DFT results

tetragonal Ni12GaAs3 [P4/mmm] by r²SCAN => calculated band gap 0.00 eV
tetragonal ZrOSe [P4/nmm] by r²SCAN => electron band mass 0.44 m_0